Calculated properties

crystal  symmetry  method  result
L12 FeNi3  Pm-3m  r²SCAN  current polarization (j_↑ − j_↓)/(j_↑ + j_↓) 72 %; smallest principal plasma frequency 6.97 eV; ωp (maximum over directions) 6.97 eV; bulk resistivity times mean free path, ρ0λ 8.2 10⁻¹⁶ Ω m²; (ρλ)_min (best transport axis) 8.2 10⁻¹⁶ Ω m²; resistivity × electron MFP, worst axis 8.2 10⁻¹⁶ Ω m²
Mn2Cu4GaAl  R-3m, no. 166  r²SCAN  current polarization (j_↑ − j_↓)/(j_↑ + j_↓) 54 %; smallest principal plasma frequency 6.52 eV; ωp (maximum over directions) 7.03 eV; bulk resistivity times mean free path, ρ0λ 10.0 10⁻¹⁶ Ω m²; (ρλ)_min (best transport axis) 9.6 10⁻¹⁶ Ω m²; resistivity × electron MFP, worst axis 10.8 10⁻¹⁶ Ω m²
PuNi3-type ThFe3  R-3m, no. 166  r²SCAN  current polarization (j_↑ − j_↓)/(j_↑ + j_↓) 17 %; smallest principal plasma frequency 2.84 eV; ωp (maximum over directions) 3.07 eV; bulk resistivity times mean free path, ρ0λ 15.9 10⁻¹⁶ Ω m²; (ρλ)_min (best transport axis) 15.4 10⁻¹⁶ Ω m²; resistivity × electron MFP, worst axis 16.8 10⁻¹⁶ Ω m²
epsilon-diiron nitride  P-31m, no. 162  r²SCAN  current polarization (j_↑ − j_↓)/(j_↑ + j_↓) -23 %; smallest principal plasma frequency 2.52 eV; ωp (maximum over directions) 2.99 eV; bulk resistivity times mean free path, ρ0λ 18.0 10⁻¹⁶ Ω m²; (ρλ)_min (best transport axis) 15.2 10⁻¹⁶ Ω m²; resistivity × electron MFP, worst axis 19.9 10⁻¹⁶ Ω m²
MnCu2P2  P-4m2, no. 115  r²SCAN  current polarization (j_↑ − j_↓)/(j_↑ + j_↓) 83 %; smallest principal plasma frequency 4.65 eV; ωp (maximum over directions) 5.16 eV; bulk resistivity times mean free path, ρ0λ 12.7 10⁻¹⁶ Ω m²; (ρλ)_min (best transport axis) 12.3 10⁻¹⁶ Ω m²; resistivity × electron MFP, worst axis 13.7 10⁻¹⁶ Ω m²
MnPd2As  Fm-3m  r²SCAN  current polarization (j_↑ − j_↓)/(j_↑ + j_↓) 29 %; smallest principal plasma frequency 5.18 eV; ωp (maximum over directions) 5.18 eV; bulk resistivity times mean free path, ρ0λ 12.3 10⁻¹⁶ Ω m²; (ρλ)_min (best transport axis) 12.3 10⁻¹⁶ Ω m²; resistivity × electron MFP, worst axis 12.3 10⁻¹⁶ Ω m²
MnRhAs  P-62m, no. 189  r²SCAN  current polarization (j_↑ − j_↓)/(j_↑ + j_↓) 0.0 %; smallest principal plasma frequency 2.33 eV; ωp (maximum over directions) 2.69 eV; bulk resistivity times mean free path, ρ0λ 22.8 10⁻¹⁶ Ω m²; (ρλ)_min (best transport axis) 21.8 10⁻¹⁶ Ω m²; resistivity × electron MFP, worst axis 25.1 10⁻¹⁶ Ω m²
ferrous telluride (FeTe)  Amm2, no. 38  r²SCAN  current polarization (j_↑ − j_↓)/(j_↑ + j_↓) 0.0 %; smallest principal plasma frequency 1.17 eV; ωp (maximum over directions) 2.13 eV; bulk resistivity times mean free path, ρ0λ 36.1 10⁻¹⁶ Ω m²; (ρλ)_min (best transport axis) 23.3 10⁻¹⁶ Ω m²; resistivity × electron MFP, worst axis 66.1 10⁻¹⁶ Ω m²
MnPdCuSn  R-3m  r²SCAN  current polarization (j_↑ − j_↓)/(j_↑ + j_↓) 58 %; smallest principal plasma frequency 5.46 eV; ωp (maximum over directions) 5.87 eV; bulk resistivity times mean free path, ρ0λ 12.7 10⁻¹⁶ Ω m²; (ρλ)_min (best transport axis) 12.3 10⁻¹⁶ Ω m²; resistivity × electron MFP, worst axis 13.6 10⁻¹⁶ Ω m²
TiCo3  I4/mmm, no. 139  r²SCAN  current polarization (j_↑ − j_↓)/(j_↑ + j_↓) 2 %; smallest principal plasma frequency 4.18 eV; ωp (maximum over directions) 4.90 eV; bulk resistivity times mean free path, ρ0λ 8.9 10⁻¹⁶ Ω m²; (ρλ)_min (best transport axis) 8.2 10⁻¹⁶ Ω m²; resistivity × electron MFP, worst axis 10.8 10⁻¹⁶ Ω m²
ZrFeCo  Imma, no. 74  r²SCAN  current polarization (j_↑ − j_↓)/(j_↑ + j_↓) 27 %; smallest principal plasma frequency 3.38 eV; ωp (maximum over directions) 3.64 eV; bulk resistivity times mean free path, ρ0λ 13.3 10⁻¹⁶ Ω m²; (ρλ)_min (best transport axis) 12.7 10⁻¹⁶ Ω m²; resistivity × electron MFP, worst axis 14.5 10⁻¹⁶ Ω m²
ZrMnGe  Pnma  r²SCAN  current polarization (j_↑ − j_↓)/(j_↑ + j_↓) 0.0 %; smallest principal plasma frequency 1.11 eV; ωp (maximum over directions) 1.70 eV; bulk resistivity times mean free path, ρ0λ 58.0 10⁻¹⁶ Ω m²; (ρλ)_min (best transport axis) 43.1 10⁻¹⁶ Ω m²; resistivity × electron MFP, worst axis 90.2 10⁻¹⁶ Ω m²
MgZr3Fe8  R3m, no. 160  r²SCAN  current polarization (j_↑ − j_↓)/(j_↑ + j_↓) 47 %; smallest principal plasma frequency 2.38 eV; ωp (maximum over directions) 2.63 eV; bulk resistivity times mean free path, ρ0λ 25.3 10⁻¹⁶ Ω m²; (ρλ)_min (best transport axis) 23.8 10⁻¹⁶ Ω m²; resistivity × electron MFP, worst axis 28.8 10⁻¹⁶ Ω m²
TaFe2  I4/mmm, no. 139  r²SCAN  current polarization (j_↑ − j_↓)/(j_↑ + j_↓) 13 %; smallest principal plasma frequency 4.69 eV; ωp (maximum over directions) 4.90 eV; bulk resistivity times mean free path, ρ0λ 12.1 10⁻¹⁶ Ω m²; (ρλ)_min (best transport axis) 11.9 10⁻¹⁶ Ω m²; resistivity × electron MFP, worst axis 12.5 10⁻¹⁶ Ω m²
C15 TiCo2  Fd-3m, no. 227  r²SCAN  current polarization (j_↑ − j_↓)/(j_↑ + j_↓) 48 %; smallest principal plasma frequency 3.28 eV; ωp (maximum over directions) 3.28 eV; bulk resistivity times mean free path, ρ0λ 14.1 10⁻¹⁶ Ω m²; (ρλ)_min (best transport axis) 14.1 10⁻¹⁶ Ω m²; resistivity × electron MFP, worst axis 14.1 10⁻¹⁶ Ω m²
ThMn2SiC  Cmcm  r²SCAN  current polarization (j_↑ − j_↓)/(j_↑ + j_↓) 0.0 %; smallest principal plasma frequency 0.48 eV; ωp (maximum over directions) 0.99 eV; bulk resistivity times mean free path, ρ0λ 184.9 10⁻¹⁶ Ω m²; (ρλ)_min (best transport axis) 108.3 10⁻¹⁶ Ω m²; resistivity × electron MFP, worst axis 326.9 10⁻¹⁶ Ω m²
FeNi3H  Pm-3m, no. 221  r²SCAN  current polarization (j_↑ − j_↓)/(j_↑ + j_↓) 69 %; smallest principal plasma frequency 3.90 eV; ωp (maximum over directions) 3.90 eV; bulk resistivity times mean free path, ρ0λ 19.6 10⁻¹⁶ Ω m²; (ρλ)_min (best transport axis) 19.6 10⁻¹⁶ Ω m²; resistivity × electron MFP, worst axis 19.6 10⁻¹⁶ Ω m²
Fe2PdCu  I4/mmm, no. 139  r²SCAN  current polarization (j_↑ − j_↓)/(j_↑ + j_↓) 52 %; smallest principal plasma frequency 6.75 eV; ωp (maximum over directions) 7.03 eV; bulk resistivity times mean free path, ρ0λ 8.0 10⁻¹⁶ Ω m²; (ρλ)_min (best transport axis) 7.9 10⁻¹⁶ Ω m²; resistivity × electron MFP, worst axis 8.0 10⁻¹⁶ Ω m²
RbFeH3  P63/mmc  r²SCAN  current polarization (j_↑ − j_↓)/(j_↑ + j_↓) 13 %; smallest principal plasma frequency 0.29 eV; ωp (maximum over directions) 5.01 eV; bulk resistivity times mean free path, ρ0λ 24.1 10⁻¹⁶ Ω m²; (ρλ)_min (best transport axis) 8.1 10⁻¹⁶ Ω m²; root mean square Fermi velocity 3.85 10⁵ m/s
ScZr3Fe8  R3m, no. 160  r²SCAN  current polarization (j_↑ − j_↓)/(j_↑ + j_↓) 17 %; smallest principal plasma frequency 3.20 eV; ωp (maximum over directions) 3.41 eV; bulk resistivity times mean free path, ρ0λ 16.1 10⁻¹⁶ Ω m²; (ρλ)_min (best transport axis) 15.5 10⁻¹⁶ Ω m²; resistivity × electron MFP, worst axis 17.4 10⁻¹⁶ Ω m²
YFe2H  C2/m, no. 12  r²SCAN  current polarization (j_↑ − j_↓)/(j_↑ + j_↓) 58 %; smallest principal plasma frequency 2.74 eV; ωp (maximum over directions) 3.58 eV; bulk resistivity times mean free path, ρ0λ 23.7 10⁻¹⁶ Ω m²; (ρλ)_min (best transport axis) 19.0 10⁻¹⁶ Ω m²; resistivity × electron MFP, worst axis 28.4 10⁻¹⁶ Ω m²
ThFe3Co2  P6/mmm, no. 191  r²SCAN  current polarization (j_↑ − j_↓)/(j_↑ + j_↓) 22 %; smallest principal plasma frequency 3.33 eV; ωp (maximum over directions) 4.53 eV; bulk resistivity times mean free path, ρ0λ 14.8 10⁻¹⁶ Ω m²; (ρλ)_min (best transport axis) 10.0 10⁻¹⁶ Ω m²; resistivity × electron MFP, worst axis 19.5 10⁻¹⁶ Ω m²